monoclinic TaNbO₅ in P2/m, P atom occupying an O lattice site (P_O) (site 2 of 6), 1 in 20
functional: r2SCANh
theoretical largest gap near EF: 2.102 eV
theoretical gap between the highest occupied and lowest unoccupied levels: 2.102 eV
net spin magnetic moment per cell: 1 μB
largest atomic spin magnetic moment: 0.460 μB

cubic Ba₂TiSnO₆ in Fm3̄m, neutral vacancy on the O sublattice (V_O), 30-atom cell
functional: LDA
theoretical largest gap near EF: 1.758 eV
theoretical gap between the highest occupied and lowest unoccupied levels: 1.758 eV

scheelite-type HfGeO₄, Nb atom occupying a Ge lattice site (Nb_Ge), 1 in 4
functional: revPBE
theoretical largest gap near EF: 3.203 eV
theoretical gap between the highest occupied and lowest unoccupied levels: 0.150 eV

hexagonal WMoSe₂Te₂ in P6̄m2
functional: rev-vdW-DF2
theoretical largest gap near EF: 0.454 eV
theoretical gap between the highest occupied and lowest unoccupied levels: 0.454 eV